First-principles data

HSE06 on r2SCAN geometries predicts that a Zn atom (bonded to 4 O; 3.27 Å from the defect) at an O vacancy (charge +2; the missing O was bonded to 1 In and 3 Zn; nearest metals Zn at 2.2 Å, In at 2.2 Å, Zn at 2.4 Å, Zn at 2.5 Å and Zn at 3.3 Å) in InGaZnO4 in the amorphous phase (remark: such values missed their lab check; a learned potential made the glass) has a ⁶⁷Zn quadrupolar coupling constant C_Q of 10.4 MHz.